First-principles data

| crystal | space group | system | functional | remark | result |
|---|---|---|---|---|---|
| (100)-oriented TiSi surface | Cmmm, No. 65 | thickness t = 3.6 Å | LDA | doubtful: it includes the strain energy of another functional's geometry | surface energy 1.95 J/m² |
| ordered TaAs0.5P0.5 | - | (010)-oriented slab, film thickness ca. 8 Å, Miller indices {100} in the underlying tetragonal lattice, Bi substitution at the outermost As positions | rev-vdW-DF2 | - | density of states within about 0.2 eV of the Fermi level 0.436 states/eV per atom |
| IrNiAs | P4/nmm, No. 129 | neutral arsenic-on-iridium antisite, 24-site supercell, all Δμ = 0 relative to the elemental phases | r2SCAN | doubtful: it includes the strain energy of another functional's geometry | defect formation energy 2.04 eV |
| W2Mo2S7Te | P3m1 | Sb substituting for W (next to 6 S), 1 in 6 | PBEsol | doubtful | net spin moment of the cell 0.113 μB; largest spin moment on one atom 0.048 μB |